Within DFT (PBEsol), LiYAgP2 in No. 47 (+2% [010] uniaxial strain) is found to have a density of states within about 0.2 eV of the Fermi level of 0.362 states/eV per atom, an energy relative to the unstrained cell of 2.536 meV/atom and a uniaxial stress, positive in tension of 2.665 GPa.
Within DFT (PBEsol), KNaI2 in No. 166 is found to have a lowest optical phonon at the zone centre (negative if imaginary) of 51.84 cm⁻¹.
Within rigid-ion Morse (force field), SnSiO4 in No. 30 is found to have a volume of 10.5 Å³/atom.
SiGe in No. 51 was studied in DFT (PBE), where its lattice constant a equals 3.970 Å, its lattice constant b equals 3.965 Å, its lattice constant c equals 11.23 Å, its density equals 3.784 g/cm³ and its mean distance to the nearest neighbour equals 2.420 Å.
Within rev-vdW-DF2, Mo2S3Se in No. 156 ([1-100] axis strained by +1%, remaining dimensions unchanged) is found to have a theoretical smallest direct gap of 1.271 eV.
Within DFT (PBEsol), YAgZnP2 in No. 156 (with the lattice vectors of LaAgZnP2) is found to have an elastic constant C33 of 117.4 GPa, an elastic constant C44 of 24.64 GPa, a Poisson's ratio (Hill average) of 0.268, a longitudinal speed of sound in a polycrystal of 4.621 km/s, a transverse speed of sound in a polycrystal of 2.601 km/s and an elastic Debye temperature of 316.6 K.
CdSiTe2 in No. 187 was studied in rev-vdW-DF2, where its density equals 5.043 g/cm³, its mean distance to the nearest neighbour equals 2.706 Å, its lattice constant a equals 4.791 Å, its lattice constant c equals 13.11 Å and its mean distance from the Te site to its first shell of neighbours equals 2.742 Å.
A sheet of GeSb2Te4 was studied in PET-OMat-S (machine-learned potential), where its mean in-plane Young's modulus of the sheet equals 55.20 N/m.
Within PBE+D3(BJ), AlSbO4 in No. 154 is found to have a mean electron mass of 0.67 m_e.
2H-SnS2 in P-3m1 was studied in DFT (LDA), where its volume equals 21.7 Å³/atom.
FePtPdNi in No. 47 (at a pressure of 16 GPa) was studied in DFT (PBEsol), where its density of states within about 0.2 eV of the Fermi level equals 0.844 states/eV per atom, its mean Fermi velocity equals 3.091 10⁵ m/s, its spin polarisation near the Fermi level equals -56.29 % and its largest spin moment on one atom equals 3.039 μB.
Sr2TiPbO6 in No. 123 (at a pressure of 1.5 GPa) was studied in DFT (PBE), where its volume equals 13.8 Å³/atom.
HfW4C5 in No. 187 was studied in MACE-MPA-0 (machine-learned potential), where its bulk modulus equals 406 GPa.
GaB3N2As2 in No. 156 was studied in rev-vdW-DF2, where its density equals 4.469 g/cm³, its mean distance to the nearest neighbour equals 1.828 Å, its lattice constant a equals 3.216 Å, its lattice constant c equals 11.61 Å and its mean distance from the As site to its 3 nearest neighbours equals 1.905 Å.
Within DFT (PBE), Ca3Ag3P2As in No. 174 is found to have a lowest optical phonon at the zone centre (negative if imaginary) of 68.27 cm⁻¹.
Within DFT (PBEsol), cubic perovskite SrTiO3 is found to have a density of 5.164 g/cm³, a mean distance to the nearest neighbour of 2.108 Å, a lattice constant a of 3.893 Å and a shortest distance from Ti to another atom of 1.946 Å. Measurements on it find a density of 5.123 g/cm³ (298 K) and a = 3.905 Å (perovskite, 298 K).